Calculations on In4Al2SbAs5 in P3m1 with HSEsol (remark: doubtful: the run may have ended in a false, metastable or unconverged electronic or spin state) yield a computed VBM–CBM gap of 0.2 eV. With HSE06+D3, we obtain for monoclinic SrPbBi4O8 in Cm a computed VBM–CBM gap of 3.2 eV. With HSE, we obtain for orthorhombic In3Al2N4As in Imm2 ((001) plane strained biaxially by -0.8%) a computed VBM–CBM gap of 0.0 eV. Calculations on orthorhombic P2O3 (phosphorus trioxide) in Cmc21 with r²SCAN yield a computed VBM–CBM gap of 4.2 eV. Calculations on stannite Ag2ZnSiSe4 in I-42m ((001) plane strained biaxially by -1.5%) with TASK yield a computed VBM–CBM gap of 1.7 eV. Calculations on Ta3B2 in P4/mbm with LDA yield a computed VBM–CBM gap of 0.0 eV. Calculations on tetragonal Pd2Ni in I4/mmm (NSP calculation) with HSE yield a computed VBM–CBM gap of 0.0 eV. Calculations on orthorhombic RuCoCu2Al2 in Fmm2 with GGA-PBEsol yield a computed VBM–CBM gap of 0.0 eV.